Q: What does WC give for Al<sub>2</sub>GaNb<sub>12</sub>Sn (No. 202) (remark: doubtful: it includes the strain energy of another functional's geometry)?
A: The energy of mixing ΔE<sub>mix</sub> (reference states: Nb<sub>6</sub>AlGa and Nb<sub>6</sub>AlSn, both in space group Pm-3) is -0.909 meV atom⁻¹.